H2NiO2 (space group P-3m1) by rev-vdW-DF2 -> net spin moment 0.40 Bohr magnetons per atom
BN (space group P-6m2, No. 187), +3% axial strain in the [11-20] direction by GFN1-xTB (tight binding) -> strain energy E_s 18.97 meV/atom, uniaxial normal stress (compression negative) 21.52 GPa
NaTi2CAs (space group P4mm), -3.6% uniaxial strain along [100] by MACE-MPA-0 (machine-learned potential) -> strain energy E_s 4.724 meV/atom, uniaxial normal stress (compression negative) -2.043 GPa
YPbPI2 (space group P-6m2, No. 187) by DFT-LDA -> CBM effective mass 1.07 mₑ